Computed values

We ran DD-PBE0 on HSE06 geometries on an iron substitutional on silicon in 3C-SiC [No. 216] (3C polytype, charge +1, spin 1/2, about D2d symmetry, nucleus: C with 4 Si at 1.89 Å, 4.74 Å from the atom with the most spin, mean of 8 alike) (remark: the ground state is unsure; may be spin-contaminated) and found that its isotropic ¹³C hyperfine coupling constant is -0.95 MHz, its axial component b of the carbon-13 hyperfine tensor (A∥ = a + 2b) is -0.62 MHz and its Voronoi spin population of the atom is -0.007 electrons. We ran PBEsol on HSE06 geometries on Si on C's site next to a vacancy of C in C [Fd-3m] (charge 0, spin 1, about D3d symmetry, nucleus: C with 4 C at 1.54 to 1.56 Å, 1.54 Å from the atom with the most spin, mean of 6 alike) and found that its isotropic ¹³C hyperfine coupling constant is -2.70 MHz, its axial component b of the carbon-13 hyperfine tensor (A∥ = a + 2b) is 0.47 MHz and its Voronoi spin population of the atom is 0.003 electrons.